r²SCAN+rVV10 predicts that a regular As-As bond near the interface of Al2O3 on As-terminated In0.5Ga0.5As(001) (1.2 Å into the In0.5Ga0.5As from interface 1, the upper As-terminated (001) face of In0.5Ga0.5As against Al2O3, total charge 0, reaction: among the atoms of As-As + HCl, a step that breaks As-As and As-H and forms As-As and As-H) (remark: one path at one site in one model; a more direct path may be much lower; not checked against measurements) has an ETS relative to neutral site + HCl(g) of 0.48 eV.

RPBE gives near-interface V_O, SiO2 on Si-strained Si0.75Ge0.25(001) (0.9 Å into the Si0.75Ge0.25 from interface 1, total charge 0, reaction: Si-Si + HCl → Si-Cl + H-Si) (remark: one path at one site in one model; an end point may not be fully relaxed; more than one step, with one saddle converged; not checked against measurements) an ETS relative to neutral site + HCl(g) of 1.92 eV.